[DFT-r2SCAN] cubic Sc2CdIn (space group #225): density of states N(E) averaged over approximately E_F ± 0.2 eV = 0.808 states/eV per atom, ⟨v_F⟩ = 2.721 10⁵ m/s
[HSEsol] Ba2RuCuN (space group P4/mmm): density of states N(E) averaged over approximately E_F ± 0.2 eV = 0.341 states/eV per atom
[DFT-HSE06] tetragonal Zr2TiAu (space group #123), +0.8% (100) biaxial strain: density of states N(E) averaged over approximately E_F ± 0.2 eV = 0.624 states/eV per atom, elastic strain energy = 1.657 meV atom⁻¹, average in-plane normal stress (+ tensile, − compressive) = 1.567 GPa
[optB88-vdW] orthorhombic MoNbPd4 (space group #47): density of states N(E) averaged over approximately E_F ± 0.2 eV = 0.647 states/eV per atom